With r²SCAN, we obtain for the (110) surface of CoNiSi2 (Pmm2) (8.7 Å film) (remark: doubtful: it includes the strain energy of another functional's geometry) a surface formation energy of 1.5 J/m2.

With PBE+D3, we obtain for a (10-10) slab of hcp cadmium (P63/mmc, #194) (5.1 Å slab) (remark: doubtful) a surface formation energy of 0.6 J/m2. Measurements on Cd (phase not stated) find a mean surface energy of 0.67 J/m² (573 K).

Calculations on a (10-11) slab of SrZn2Sb2 (P-3m1, #164) (6.9 Å slab) with PET-OMat-S (machine-learned potential) yield a surface formation energy of 0.5 J/m2.

With PBEsol, we obtain for a (11-20) slab of Hf2CN (R-3m, #166) (8.0 Å slab) a surface formation energy of 3.5 J/m2.

Calculations on a (100) slab of Cu3In2AlO6 (C2/m, #12) (21.4 Å slab) with PBE yield a surface formation energy of 1.6 J/m2.

With AM05, we obtain for a (100) slab of Co2CSe (Pmn21, #31) (5.6 Å slab) (remark: doubtful: it includes the strain energy of another functional's geometry) a surface formation energy of 1.1 J/m2.

With PBEsol, we obtain for a (010) slab of Si2N2O (disilicon dinitride oxide) (Cmc21, #36) (5.5 Å slab) (remark: doubtful: it includes the strain energy of another functional's geometry) a surface formation energy of 2.3 J/m2.

With PBEsol, we obtain for a (100) slab of ordered W0.6Mo0.4 (C2/m, #12) (19.5 Å slab) (remark: doubtful: it includes the strain energy of another functional's geometry) a surface formation energy of 3.7 J/m2.

With LDA, we obtain for a (11-20) slab of ordered Hg0.5Mg0.5Te (R3m, #160) (4.6 Å slab) (remark: doubtful: it includes the strain energy of another functional's geometry) a surface formation energy of 0.3 J/m2.

With r²SCAN+SOC, we obtain for the (11-20) surface of Pb2CGe (R3m) (6.6 Å film) (remark: doubtful: it includes the strain energy of another functional's geometry) a surface formation energy of 0.9 J/m2.

Calculations on a (11-20) slab of ordered In0.5Ga0.5N (R-3m, #166) (7.8 Å slab) with PBEsol yield a surface formation energy of 1.7 J/m2.

Calculations on a (11-20) slab of ordered In0.5Sc0.5N (P3m1, #156) (7.1 Å slab) with AM05 (remark: doubtful: it includes the strain energy of another functional's geometry) yield a surface formation energy of 1.5 J/m2.